isolated Mo adatom on Ta(110) with 25% Au in the top layer by DFT-PBEsol (remark: the same calculation in r2SCAN+rVV10 missed its lab check on metal adatoms; the added element's arrangement is assumed) -> E_ads (vs. isolated atom, negative = bound) -5.548 eV
the gas-phase dissociative electron attachment e⁻ + LaO → La⁻ + O by ωB97M-V//ωB97X-D3(BJ) (remark: not checked against measurements; an atom's spin-orbit lowering may be too small) -> thermochemical reaction threshold ΔE(0 K) 7.50 eV
thermal ALD of RhAl on Al/Rh-terminated RhAl(110) from Rh(C2H4)2Cp, then Al(N(CH3)2)3, then H2, doses: 10 Pa for 2 s then 100 Pa for 10 s then 100 Pa for 10 s, with 5 s purges by a mean-field microkinetic model on rev-vdW-DF2 (worse than guessing on published processes) (remark: this model missed its lab check; the model has no sink for the precursor's carbon, so any that stays limits growth; no growth of RhAl, with solid AlN favoured; that may be false, as this functional puts deposition too far uphill; not yet steady) -> net GPC (Al, 100 °C) 0.015 atoms/nm², net GPC (Rh, 100 °C) 0.015 atoms/nm²
Si0.5Ge0.5(100) 2×1 with a single F bonded to each dimer atom, etch step F2(g) → F (on a further Ge and a further Ge) + F (on its neighbour Si), with the surface's Ge-Ge parted (the first reaction of F2 near the Ge-Si back bond of (*Si)2GeF2; once the site has reacted with 1 F2), site with one Ge atom initially bonded to two F (1.72, 1.77 Å) and two Si (2.39, 2.40 Å), 1.22 nm² surface cell by r2SCAN+rVV10 (remark: this method missed its lab check on barriers; another bond may react more easily; one random arrangement of the alloy; the saddle may be that of another motion) -> activation energy from the adsorbed state 0.04 eV, TS energy relative to separated reactants -0.20 eV, reverse activation barrier, Ea,rev 5.21 eV, overall barrier height, max(Ej − Ei) for state j after state i 0.04 eV
(11-20)-oriented 180° wall in LiNb0.250Ta0.750O3 (R3c), the Y wall, one random arrangement of 220 sites by r2SCAN on r2SCAN+rVV10 geometries (remark: not checked against measurements) -> domain wall energy per unit area 103 mJ/m², average domain wall migration barrier per unit area for a one-step advance of a flat wall 26 mJ/m²
an isolated pair of neutral N and Y atoms, lowest electronic state found, relative to the separate atoms by scalar-relativistic LDA (remark: not checked against measurements) -> interatomic potential at 0.15 Å 9077.0 eV, interatomic potential at 0.2 Å 5294.6 eV, interatomic potential at 0.25 Å 3417.7 eV, interatomic potential at 0.3 Å 2267.7 eV, interatomic potential at 0.35 Å 1548.0 eV, interatomic potential at 0.4 Å 1088.6 eV
amorphous In-Ga-Zn oxide (In:Ga:Zn = 3:1:2), In atom (bonded to 5 O at 2.04 to 2.27 Å), defect-free, quenched sample 2 by r2SCAN with semicore states (remark: such values missed their lab check, which had only other elements; a learned potential made the glass; the sign means little, as η is near 1) -> ¹¹⁵In quadrupolar coupling constant C_Q -175 MHz
bare NiAl(110), surface Al atom (bonded to 6 Ni and 4 Al; level with the surface's top heavy atom; one of 8 alike) by PBEsol ΔSCF on r2SCAN+rVV10 geometries (remark: its lab check passed, but had no case like this; its calibration, in a metal, may not carry over) -> Al 2p3/2 binding energy (referenced to the Fermi level, calibrated to one measured line) 72.36 eV
gas-phase reaction SiHCl3 + HF → SiFCl3 + H2 by PBE0-D3(BJ) (remark: not checked against measurements; the barrier from the reactants' complex may be much higher) -> ΔH^‡ at 298 K for one step, referenced to isolated reactants 132.7 kJ/mol, entropy change from separated reactants to the transition state of one step (298 K, 1 bar) -134 J/(mol K)
3C-SiC (F-43m) with As on 0.926% of the Si sites (4.5×10²⁰ cm⁻³), periodic array of neutral dopants, at the undoped r2SCAN lattice, no spin-orbit coupling by DFT (r2SCAN) (remark: not checked against measurements) -> band velocity renormalization v/v_undoped at the Fermi surface (corrected for Brillouin-zone folding) 1, spectral weight retained by the unfolded band at EF 99 %, As character of the band at the Fermi surface 1.5 %, replaced-atom character of the undoped band at the Fermi surface 0.6 %
O3 adsorbed on a free monolayer of WS2, coverage 0.72 per nm², intact by r2SCAN+rVV10 -> E_def,surf 0.00 eV, adsorbate contribution to the deformation energy 0.01 eV, interaction energy between the distorted adsorbate and distorted surface -0.29 eV, ΔEc,nl on adsorption (nonlocal dispersion term) -0.14 eV, zero-point energy change upon adsorption (ΔZPE) 0.02 eV, highest harmonic wavenumber of the adsorbate 1164 cm⁻¹
Rh(111) + 9.1 F nm⁻² (terrace), etch step *RhF + *F → RhF2(g) (the Rh is an adatom, and takes F from the terrace), surface area of 0.99 nm² per cell by r2SCAN+rVV10 (remark: another form of the site takes a further ligand with no barrier; r2SCAN+rVV10's magnetism here may be an artefact) -> zero-point correction to the activation barrier -0.01 eV
Pd2Si (P-62m), diffusion of interstitial F, highest saddle point on the [001] migration path, F adjacent to 1 Si by DFT (r2SCAN) (remark: rough, from a coarse k-mesh) -> Ω_rel 17.2 Å3
the gas-phase reaction Al(iPr-amd)(CH3)2 → Al(CH3CH(CH2)NC(CH3)NCH(CH3)CH3)(CH3) + CH4, iPr-amd: N,N'-diisopropylacetamidinate by rev-vdW-DF2//PBE0-D3(BJ) (remark: the same calculation in ωB97M-V missed its lab check on main-group barriers) -> enthalpy barrier at 298 K for one step 255.5 kJ/mol
α-Al2O3 (R-3c), interstitial H, charge +1, no free-carrier scattering, 1e20 defects/cm³, averaged over directions by r2SCAN + T-matrix and Boltzmann transport (remark: this method missed its lab check on dopants that give free carriers; the defect's scattering is probably a little low) -> lattice thermal conductivity (T = 300 K, boundary mean free path Λb = 20 nm) 12.2 W/(m·K), lattice thermal conductivity (T = 300 K, boundary mean free path Λb = 100 nm) 20.5 W/(m·K), lattice thermal conductivity (T = 300 K, boundary mean free path Λb = 1000 nm) 30.6 W/(m·K)
quartz (SiO2) (P3221), Fe replacing Si, charge 0, spin 2, about C2 symmetry, nucleus: O with 2 Si at 1.61 Å, 4.03 Å from the atom with the most spin, mean of 2 alike by PBEsol on HSE06 geometries -> ¹⁷O Fermi contact term -0.41 MHz, anisotropic ¹⁷O hyperfine coupling constant b (A∥ = a + 2b) -0.52 MHz, oxygen-17 quadrupole coupling constant (QCC) -4.89 MHz, Voronoi spin population of the atom 0.010 electrons
CH3Cl adsorbed on Al-terminated θ-CuAl2(001) by rev-vdW-DF2 -> adsorption-induced change in zero-point energy 0.02 eV, q_ads (Bader) -0.07 e, adsorption-induced work function change at a coverage of one adsorbate per 1.46 nm² -0.45 eV, highest harmonic vibrational frequency of the adsorbate 3092 cm⁻¹
self-trapped holes (a peroxide at charge +2) in amorphous In-Ga oxide (In:Ga = 2:1), on atoms within a few Å of an O site at the top of the valence band, originally bonded to In at 2.02 Å, In at 2.07 Å, In at 2.14 Å, Fermi level at the conduction band minimum, against the perfect film by HSE06 (relaxed in HSE06) (remark: a learned potential made the glass; not checked against measurements, and a related check on crystals missed; one site in one model) -> E_form, charge state +2 2.88 eV, E_form, charge state +1 1.94 eV
a shorted capacitor of polar (Pca21) HfO2 (111) between Ir(111) electrodes, 6 cation planes thick, fcc Ir strained to fit the film, abrupt single-domain model, polarization counted from cubic fluorite by PBEsol on r2SCAN+rVV10 geometries (remark: not checked against measurements) -> out-of-plane electric field Ez inside the film (negative if antiparallel to P) 0.9 MV/cm
amorphous InGaZnO4, In atom (bonded to 6 O; 2.56 Å from the defect) at interstitial H (charge +1; as a hydroxyl; nearest metals Zn at 2.5 Å, In at 2.6 Å, Ga at 3.0 Å, In at 3.0 Å and In at 3.2 Å) by HSE06 on r2SCAN geometries (remark: such values missed their lab check, which had only other elements; a learned potential made the glass; includes a lasting rearrangement of the glass) -> ¹¹⁵In quadrupolar coupling constant C_Q 142 MHz
NiCl2(10-14) surface, reaction Ni* + PEt3(g) → Ni(PEt3)* at a top Ni atom (originally bonded to 5 Cl), surface area of 1.44 nm² per cell by HSE06-D3(BJ)//r2SCAN+rVV10 (remark: not checked against measurements) -> reaction energy of ligand uptake -1.80 eV
WO2(HPO4)(H2PO4)(OH)(H2O)²⁻ (aq), distorted octahedral, singlet, ligand bound by 2 phosphoryl O, protonated at phosphoryl O ×3; ligand, in any protonation state: phosphate by ωB97M-V/SMD//B3LYP-D4 with no outer waters -> IAO partial charge of the most positively charged hydrogen atom 0.435 e
B-Ta2O5, H interstitial defect by r2SCAN with HSE06 band edges + a polaron self-interaction correction (remark: a lower state may be missing; a charge may not be stable; the host's gap is unsure; not checked against measurements) -> (+/0) level relative to the valence band maximum 4.20 eV, (+/0) level's depth below the conduction band minimum 0.54 eV
cubic In2O3, Cu interstitial defect, in the q = +1 charge state by DFT-PBEsol (remark: rough, as an atom is too loosely held to be harmonic) -> Cu–O stretching force constant for the 3 nearest O neighbors 1.5 eV/Å², Cu–In stretching force constant for the nearest In atom 6.7 eV/Å², bond-stretching force constant k between Cu and its 4th through 6th closest O atoms -0.1 eV/Å², Cu–In stretching force constant for the 2nd to 4th nearest In atoms 4.0 eV/Å²
Ru2Al3 (I4/mmm), Ni on Ru's site by DFT (r2SCAN) (remark: not checked against measurements) -> defect formation energy relative to the lowest-energy Ni site at the Ru-rich limit where a native defect becomes spontaneous 0.76 eV, defect formation energy relative to the lowest-energy Ni site at the Al-rich limit where a native defect becomes spontaneous 0.00 eV, relative formation energy of Ni (most stable site = 0) at chemical potentials midway between the two limits 0.00 eV
single H atom inserted into amorphous Ta2N, single supercell, highest TS on the easiest percolation path, d(Ta) = 1.82, 1.83, 1.87 Å, w/o ZPE by RPBE on rescaled r2SCAN geometries (remark: not checked against measurements; for H in metallic glasses such barriers are mostly above the measured ones; a learned potential made the glass) -> permeability activation energy EΦ per atom referenced to H2(g) 0.39 eV, diffusion energy barrier 0.88 eV
near-interface interstitial H atom in the pseudomorphic Al0.25Ga0.75N-on-GaN(0001) stack, 5.2 Å into the Al0.25Ga0.75N from interface 2, the N face, (000-1), of GaN against Al0.25Ga0.75N, bonded to 1 Ga + 1 N at charge +1, bonded to 3 Ga at charge -1 by hybrid DFT (HSE06) (remark: one site in one model; one charge is only metastable; this method missed its lab check) -> thermodynamic charge-state transition energy (+1/0) from the valence band top of GaN 3.61 eV, trap level (+1/0) below EC of GaN -0.40 eV, thermodynamic charge-state transition energy (+1/0) from the valence band top of Al0.25Ga0.75N 3.87 eV, trap level (+1/0) below EC of Al0.25Ga0.75N -0.16 eV
amorphous form of Ga2O3, O atom (bonded to 3 Ga; 3.37 Å from the defect) at an O vacancy (charge +2; the missing O was bonded to 3 Ga; nearest metals Ga at 2.6 Å, Ga at 2.8 Å, Ga at 2.8 Å, Ga at 3.0 Å and Ga at 3.2 Å) by LAK on r2SCAN geometries (remark: such values missed their lab check; a learned potential made the glass) -> NQCC C_Q for ¹⁷O 3.22 MHz
the gas-phase ion-pair formation e⁻ + BMe2Cl → BMe2⁺ + Cl⁻ + e⁻ by PBE0-D3(BJ)//ωB97X-D3(BJ) (remark: not checked against measurements) -> thermochemical reaction threshold ΔE(0 K) 7.83 eV
Ni4HfAs2 (P42/mnm), r²SCAN geometry by HSE06 + Boltzmann transport with a constant mean free path (remark: the same calculation in r2SCAN missed its lab check) -> apparent carrier conc. n_Hall at 295 K (from magnitude of avg. RH) 5.54 ×10²² cm⁻³, Hall mobility per nm of mean free path at 295 K 0.931 cm² V⁻¹ s⁻¹
free-standing ZrO2 slab (parent phase: polar orthorhombic Pca21, orientation: (101), cation layers: 8), c-axis polarization, 1 H2O added to each side of the slab, in-plane cell area 37 Å² by LDA on r2SCAN+rVV10 geometries (remark: not checked against measurements; it may have no barrier to the lower form; sensitive to the arrangement of H; only metastable) -> E_vac(P+ face) − E_vac(P− face) -1.88 eV
bare Cu(111), methoxo(methyl)bis(methylcyclopentadienyl)hafnium adsorbed on a full inhibitor layer of ethanol (bound by EtOH → C2H5O* + ½ H2; 4.7 per nm²), less one molecule per cell,, 1.48 nm² cell by r2SCAN+rVV10 (remark: the inhibitors move aside, over an unknown barrier) -> shortest distance from the molecule's H to the surface's Cu 2.64 Å, vertical distance of the precursor's Hf above the undisturbed layer's highest heavy atom 1.9 Å, net molecular charge in the adsorbed state (Bader partitioning) -0.02 e